Calculated properties

formula & space group & case & functional & remark & result \\
\hline
Mo & Im-3m & cleavage through a sheet of Mg on Mo sites in the (100) plane, 2.52 Mg per nm² or 1 per 4 primitive cells of the plane, neutral cell, cut between atomic planes 1.58 Å apart & r2SCAN meta-GGA & this method missed its lab check; r2SCAN probably overstates the clean faces' magnetism & change in the relaxed work of separation per Mg atom (its segregation energy from the crystal to the new surface, negative if it embrittles) -2.29 eV; relative change in the relaxed work of separation (from the pure crystal's) -13.6 % \\
amorphous In-Ga-Zn oxide (In:Ga:Zn = 1:3:6) & - & O atom (bonded to 1 Ga and 2 Zn at 1.80 to 2.00 Å), defect-free, quenched sample 6 & r2SCAN with semicore states & such values missed their lab check; a learned potential made the glass & quadrupole coupling C_Q of ¹⁷O 4.20 MHz \\
the reaction N2O* → NO* + N* on Ir(111) precovered with 1.9 hfac per nm² & - & 1.61 nm² cell, hfac: hexafluoroacetylacetonate & harmonic transition-state theory on optB88-vdW//rev-vdW-DF2 & the same calculation in rev-vdW-DF2 missed its lab check on clean surfaces' barriers; the barrier may be far too high, as the top wasn't joined to the reactant; no saddle, as the path falls straight to the products & log10 of the forward rate constant in s⁻¹ (200 °C) 10.4; log10 of the forward rate constant in s⁻¹ (300 °C) 11.0; log10 of the forward rate constant in s⁻¹ (400 °C) 11.4; log10 of the backward rate constant in s⁻¹ (300 °C, per site at unit coverages) 0.9; log10 of the reaction probability per collision from the gas (300 °C, if the layer doesn't block it) -1.6 \\
monoclinic ZrO2 & - & Ga_Zr defect, net spin 1 μB at charge 0 and 0 μB at charge -1 & HISS + one-dimensional multiphonon theory with HSE06 coupling & the same atoms are lower as another defect; the carrier changes its orbital on the way; the host also self-traps holes; from an extrapolated curve; near or past the s-wave limit, so it only shows fast capture; such values missed their lab check badly, and real capture can be far faster & direct multiphonon capture cross-section at 300 K (hole capture at charge -1) 8.5e-13 cm² \\
ordered Hf0.5Zr0.5O2 & Pc & Mg_Hf–H_i center, polar orthorhombic phase, Hf and Zr in alternate (001) planes, charge 0, spin 1/2, about C1 symmetry, nucleus: O with 1 Hf at 2.00 Å, 1 Zr at 2.10 Å and 1 Mg at 2.13 Å, 2.65 Å from the atom with the most spin & HSE06 hybrid DFT & this charge is never the stable one & isotropic ¹⁷O hyperfine coupling a -8.64 MHz; axial ¹⁷O hyperfine coupling b (A∥ = a + 2b) -7.69 MHz; quadrupole coupling eQVzz/h of ¹⁷O -0.99 MHz; field-gradient asymmetry η 0.74; net spin on the atom (in its Voronoi cell) 0.043 electrons; net s spin on the atom (in its PAW sphere) 0.001 electrons \\
ZnGaInO4 & - & O primary knock-on atom (PKA), layered, Ga/Zn-ordered structure, axes b < a < c, bonded to 3 In and 1 Zn, 182-atom cell at 0 K, kicked along [-0.12 -1 0.98], 48° from pointing at a bonded neighbour, on a line that passes 0.6 Å from the Ga atom 4.5 Å ahead, one trajectory after a recoil of 15.7 eV & RPBE on r2SCAN geometries & not checked against measurements; may be off, as a trajectory didn't conserve energy well & potential energy over the perfect crystal's (at the trajectory's highest frame) 11.36 eV \\
amorphous oxide with a metal composition of In:Ga:Zn = 3:1:1 & - & O atom (bonded to 1 In, 1 Ga and 1 Zn at 1.82 to 2.09 Å) (the higher in coupling of 2 such), defect-free, quenched sample 8 & LAK on r2SCAN geometries & such values missed their lab check; a learned potential made the glass & quadrupole coupling C_Q of ¹⁷O 4.33 MHz \\
zinc-blende InP & F-43m & Ti on In's site, net spin 0 μB at charge +1 and 1 μB at charge 0 & HSE06 hybrid DFT & such energies were too low in their lab check & vertical emission energy if radiative (electron capture at charge +1) 0.56 eV; vertical photoionization energy (electron release from charge 0) 0.96 eV; vertical emission energy if radiative (hole capture at charge 0) 0.39 eV; vertical photoionization energy (hole release from charge +1) 0.79 eV \\
abstraction GeCl2(g) + GeH3(g) → GeCl(g) + GeH3Cl(g) & - & - & PW6B95-D3(BJ)//ωB97X-D3(BJ) & - & reaction enthalpy at 298 K 0.9 kJ/mol \\
adsorbate-free α-Al2O3(0001) surface & - & reaction AlMe2* → AlMe* + Me* (further dissociation; following AlMe3 → AlMe2* + Me*; the grafted Al is bonded to three O of the surface), 1.37 nm² cell & rev-vdW-DF2//r2SCAN+rVV10 & not checked against measurements; other bonds change too & reaction energy -0.41 eV \\
TaN & P-62m & C migration by the interstitial mechanism, at rest C takes a site of N and pushes that atom out, in the fastest direction, along [001] & r2SCAN + harmonic transition-state theory & not checked against measurements; the lowest interstitial has a host atom off its site, which may take a high barrier to reach; in the undisturbed crystal it would dissolve less, bind to vacancies much more strongly and perhaps move faster; one saddle of the network is mostly a move of host atoms, with an assumed prefactor; a lower path may have been missed; most of the impurity would be trapped at vacancies, so a measured diffusivity would be lower; reaching this path from the most stable site may cost more & log10 of the diffusivity in m²/s (100 °C) -72.2; log10 of the diffusivity in m²/s (400 °C) -43.3; log10 of the diffusivity in m²/s (800 °C) -29.8; activation energy of diffusion (Arrhenius slope at 400 °C) 4.81 eV; log10 of the diffusion prefactor D0 in m²/s (400 °C) -7.3 \\
AlRu & Pm-3m & vacancy-mediated migration of lanthanum, starting from La on Ru's site and a vacancy of Ru, whose lowest pair has La moved to Al's site & PBEsol on r2SCAN geometries & not checked against measurements; the host rearranges differently round the pair and the lone vacancy & solute-vacancy binding energy (positive if they attract) 0.99 eV \\
amorphous In-Zn-O with In:Zn = 1:2 & - & In atom (with a share of the trapped electrons; neighbours O at 2.10, 2.14 and 2.15 Å; nearest metal Zn at 2.64 Å; 2.72 Å from the defect) at interstitial H (charge -1; as a hydroxyl; nearest metals Zn at 2.2 Å, Zn at 2.4 Å, Zn at 2.5 Å, In at 2.7 Å and In at 2.7 Å) & LAK on r2SCAN geometries & such values missed their lab check, which had only other elements; a learned potential made the glass; metals trap two of the electrons, and in HSE06 such forms are almost never as stable as charge +1; includes a lasting rearrangement of the glass & quadrupole coupling C_Q of ¹¹⁵In -196 MHz; field-gradient asymmetry η 0.32 \\
the reaction Ti(N(CH3)2)2Cl2(g) + 2 SiHCl3(g) + 2 H2(g) → TiSi2(s) + 2 CH3NCH2(g) + 8 HCl(g) & - & - & rev-vdW-DF2 & this method missed its lab check, putting depositions too far uphill & electronic reaction energy 8.93 eV; reaction free energy with each gas at 1 bar (200 °C) 5.28 eV; reaction free energy with each gas at 1 bar (300 °C) 4.60 eV; reaction free energy with each gas at 1 bar (400 °C) 3.92 eV \\
initially bare Rh(100), after adsorbing 10.5 F per nm² & - & 1.15 nm² cell & rev-vdW-DF2//r2SCAN+rVV10 & r2SCAN+rVV10 missed its lab check on level shifts & work function 7.18 eV; change in work function from the unmodified surface 1.80 eV \\
added nickel atom in amorphous SiOₓ at x = 1.5 & - & charge 0, mean over cells & PBEsol on r2SCAN geometries & not checked against measurements; the glass is a bond-switching model & barrier to migrate 10 Å from its lowest site 1.80 eV \\